Calculated properties

Q: What does r2SCAN give for MgHgSi2P4 (I-4)?
A: The enthalpy of formation is -0.33 eV per atom.

Task: estimate the Boltzmann equation in the hybrid HSE06 result for α-Ga4GeO8.
Answer: relative coherence contribution to the lattice thermal conductivity at 300 K (HSE06) 2.58 %, lattice thermal conductivity anisotropy ratio κ_max/κ_min at 300 K (BTE, HSE06) 2.41, smallest principal value of the HSE06 BTE lattice thermal conductivity tensor at 300 K 9.19 W m⁻¹ K⁻¹, mode-averaged phonon linewidth normalized by frequency at 300 K with the HSE06 hybrid functional 1.5 % and average lattice thermal conductivity at 300 K from the Boltzmann transport equation (HSE06) 14.92 W m⁻¹ K⁻¹

Task: estimate the HSE06 result for Mg3SeS2 (P-3m1).
Answer: calculated band-gap energy 2.96 eV

Q: What does r2SCAN+rVV10 give for BaZnS2 (Pnma)?
A: The mass density is 4.53 g/cm³, the energy relative to competing phases is 27 meV per atom and the atomization energy per atom is 4.22 eV per atom.

Q: What does r2SCAN+D4 give for Ge5Te6 (R-3m)?
A: The mean atomic volume is 27.6 Å³ per atom.

Experiment gives Zn (P63/mmc) a shear modulus of 36 GPa (hcp, commercial purity) and a Young's modulus of 100 GPa (hcp).
Q: What does r2SCAN+rVV10 give for hcp Zn?
A: The elastic shear modulus is 49 GPa and the E is 123 GPa.

Q: What does r2SCAN give for SrHfP2 (R-3m)?
A: The Λ at κ_cum/κL = 0.5 (r2SCAN phonon BTE, 300 K) is 27.3 nm, the four-phonon scattering fraction for heat-carrying modes at 300 K from the Boltzmann transport equation with r2SCAN is 8.0 % and the r2SCAN isotope effect P = (κ_pure − κ_nat)/κ_nat on the lattice thermal conductivity at 300 K is 1.51 %.

Q: What does r2SCAN+rVV10 give for Ba2InPb (Amm2)?
A: The elastic shear modulus is 16 GPa and the E is 41 GPa.

Task: estimate the DD-r2SCANH result for NiSi3P4 (I-42m).
Answer: DD-r2SCANH minimum direct gap minus fundamental gap 0.16 eV

Task: estimate the r2SCAN result for Ta4InC2 (Cmcm).
Answer: B0 224 GPa

In the lab, K2MnO4 (Pnma) shows a density of 2.8 g/cm³ (296 K).
Task: estimate the r2SCAN+U result for K2MnO4 (Pnma).
Answer: mass density 2.86 g/cm³ and energy relative to competing phases -5 meV per atom

Task: estimate the r2SCAN result for Ac2GeO5 (Pnma).
Answer: mean atomic volume 13.7 Å³ per atom

Q: What does HSE06 give for MgSnN2 (Pna21)?
A: The phonon thermal conductivity along a at 300 K from the BTE with HSE06 force constants is 46.19 W m⁻¹ K⁻¹, the lattice thermal conductivity along the b axis at 300 K from the Boltzmann transport equation with HSE06 is 44.91 W m⁻¹ K⁻¹, the BTE-predicted c-direction phonon thermal conductivity κph at 300 K in HSE06 is 48.94 W m⁻¹ K⁻¹, the thermal-conductivity-weighted median phonon mean free path at 300 K from HSE06 BTE calculations is 409.5 nm, the average isotopically pure lattice thermal conductivity at 300 K (BTE, HSE06) is 51.37 W m⁻¹ K⁻¹ and the fraction of the scattering of heat-carrying phonons arising from four-phonon (4ph) processes in an HSE06 Boltzmann transport calculation at 300 K is 2.5 %.

Q: What does r2SCAN give for TiGeSi (C2/c)?
A: The mean atomic volume is 14.9 Å³ per atom.

Q: What does HSE06 with spin-orbit coupling give for Sr3GaSbO7 (I4mm)?
A: The CBM spin splitting (HSE06) is 0.000 meV, the HSE06+SOC band gap is 3.14 eV, the valence-band-edge spin splitting calculated with HSE06 is 0.000 meV, the Rashba parameter at the valence band maximum (HSE06) is 0.00 eV Å, the Rashba parameter at the conduction band minimum (HSE06) is 0.028 eV Å and the offset of the smallest direct gap above the band gap from the HSE06 hybrid functional with spin-orbit interaction is 0.57 eV.

Task: estimate the PBEsol, with the gap widened to HSE06's result for LN-type ZnSnO3.
Answer: ε∞ (scissor-corrected to the HSE06 gap) 4.2 and total (electronic + ionic) dielectric constant with the gap shifted to that of HSE06 16.8